{"formula": "Fe4AsP", "sg": "P4mm, tetragonal", "xc": "TPSS", "magnetization M [Bohr magnetons per atom]": 0.00}
{"formula": "GaAl3P2As2", "sg": "Fmm2, orthorhombic", "xc": "PBE", "remark": "without LO-TO splitting", "highest optical phonon frequency at Γ [cm-1]": 406}